Formula; Space group; System; Functional; Remark; Result
GeAsSe; Pnna, #52; Al_i, best-case growth conditions for incorporation, μ_Al = -1.73 eV with the elemental standard state as zero; r²SCAN+rVV10 with HSE06 band edges; "a lower state may be missing; an unsure finite-size correction; not checked against measurements"; formation energy E_f of the defect with charge +3 for a Fermi level at the top of the valence band -0.14 eV
cubic diamond (carbon); -; Zr_C, growth conditions chosen to minimise the dopant's formation energy, chemical potentials of -2.13 eV (Zr) and 0.12 eV (C) referenced to the elements; r²SCAN with HSE06 band edges; "not converged with the cell's size; not checked against measurements"; "formation energy E_f of the defect with charge +1 for a Fermi level at the top of the valence band 15.05 eV; formation energy E_f of the defect with charge 0 for a Fermi level at the top of the valence band 15.74 eV; formation energy E_f of the defect with charge -1 for a Fermi level at the top of the valence band 20.50 eV; formation energy E_f of the defect with charge -2 for a Fermi level at the top of the valence band 26.63 eV; E_form (EF at midgap) 15.74 eV"
3C-carborundum; F-43m, #216; Sn_C, growth conditions chosen to minimise the dopant's formation energy, chemical potentials of 0 eV (Sn) and -0.59 eV (C) referenced to the elements; r²SCAN with HSE06 band edges; "not converged with the cell's size; the defect may not keep this charge in a larger cell; an unsure finite-size correction; not checked against measurements"; formation energy E_f of the defect with charge +4 for a Fermi level at the top of the valence band 6.03 eV
tungstia; P21/c, #14; F_i, best-case growth conditions for incorporation, μ_F = -2.48 eV with the elemental standard state as zero; r²SCAN with HSE06 band edges; "a lower state may be missing; the guest may have taken a host atom's site; not checked against measurements"; formation energy E_f of the defect with charge +3 for a Fermi level at the top of the valence band -2.54 eV
β-gallium sesquioxide; -; Cu_i, best-case growth conditions for incorporation, μ_Cu = 0 eV with the elemental standard state as zero; r²SCAN with HSE06 band edges; "a lower state may be missing; an unsure finite-size correction; not checked against measurements"; formation energy E_f of the defect with charge +3 for a Fermi level at the top of the valence band -2.29 eV
zinc-blende Ge0.5Si0.5; F-43m, #216; Ni_Si, growth conditions chosen to minimise the dopant's formation energy, chemical potentials of -1.05 eV (Ni) and 0 eV (Si) referenced to the elements; r²SCAN with HSE06 band edges; not checked against measurements; "formation energy E_f of the defect with charge 0 for a Fermi level at the top of the valence band 2.67 eV; formation energy E_f of the defect with charge -1 for a Fermi level at the top of the valence band 3.24 eV; formation energy E_f of the defect with charge -2 for a Fermi level at the top of the valence band 4.29 eV; E_form (EF at midgap) 2.67 eV"
calcium difluoride; Fm-3m, #225; B_Ca, growth conditions chosen to minimise the dopant's formation energy, chemical potentials of 0 eV (B) and -4.27 eV (Ca) referenced to the elements; r²SCAN with HSE06 band edges; "the defect may not keep this charge in a larger cell; an unsure finite-size correction; not checked against measurements"; formation energy E_f of the defect with charge -4 for a Fermi level at the top of the valence band 38.22 eV
rhombohedral Sb2Te3; R-3m; interstitial F, in the growth that favours it most, with chemical potentials relative to the elements of -3.24 eV for F; r²SCAN+rVV10 with HSE06 band edges; "an unsure finite-size correction; a lower state may be missing; not checked against measurements"; "formation energy E_f of the defect with charge +1 for a Fermi level at the top of the valence band 1.25 eV; formation energy E_f of the defect with charge -1 for a Fermi level at the top of the valence band 0.94 eV; E_form (EF at midgap) 0.72 eV"
anatase titanium(IV) oxide; I41/amd, #141; N_i, best-case growth conditions for incorporation, μ_N = -1.03 eV with the elemental standard state as zero; r²SCAN with HSE06 band edges; "a lower state may be missing; not checked against measurements"; "formation energy E_f of the defect with charge +4 for a Fermi level at the top of the valence band -2.66 eV; formation energy E_f of the defect with charge +3 for a Fermi level at the top of the valence band -1.63 eV; formation energy E_f of the defect with charge +2 for a Fermi level at the top of the valence band 0.54 eV; formation energy E_f of the defect with charge 0 for a Fermi level at the top of the valence band 5.10 eV; formation energy E_f of the defect with charge -1 for a Fermi level at the top of the valence band 7.11 eV; formation energy E_f of the defect with charge -3 for a Fermi level at the top of the valence band 14.88 eV"
rhombohedral dibismuth tritelluride; -; Cu_i, best-case growth conditions for incorporation, μ_Cu = 0 eV with the elemental standard state as zero; r²SCAN+rVV10 with HSE06 band edges; "a lower state may be missing; not checked against measurements"; "formation energy E_f of the defect with charge +1 for a Fermi level at the top of the valence band 0.03 eV; E_form (EF at midgap) 0.45 eV"
ferroelectric orthorhombic hafnium(IV) oxide; -; vanadium incorporated on the hafnium sublattice, growth conditions chosen to minimise the dopant's formation energy, chemical potentials of -3.9 eV (V) and -7.34 eV (Hf) referenced to the elements; r²SCAN with HSE06 band edges; not checked against measurements; "formation energy E_f of the defect with charge +1 for a Fermi level at the top of the valence band -1.09 eV; formation energy E_f of the defect with charge 0 for a Fermi level at the top of the valence band 1.02 eV; formation energy E_f of the defect with charge -1 for a Fermi level at the top of the valence band 3.68 eV; formation energy E_f of the defect with charge -2 for a Fermi level at the top of the valence band 8.15 eV; E_form (EF at midgap) 0.64 eV"
wurtzite cadmium monosulfide; P63mc, #186; C_S, growth conditions chosen to minimise the dopant's formation energy, chemical potentials of 0 eV (C) and -1.57 eV (S) referenced to the elements; r²SCAN+rVV10 with HSE06 band edges; not checked against measurements; "formation energy E_f of the defect with charge +3 for a Fermi level at the top of the valence band 3.34 eV; formation energy E_f of the defect with charge +2 for a Fermi level at the top of the valence band 3.73 eV; formation energy E_f of the defect with charge +1 for a Fermi level at the top of the valence band 4.50 eV; formation energy E_f of the defect with charge 0 for a Fermi level at the top of the valence band 4.98 eV; formation energy E_f of the defect with charge -1 for a Fermi level at the top of the valence band 6.13 eV; formation energy E_f of the defect with charge -2 for a Fermi level at the top of the valence band 8.18 eV"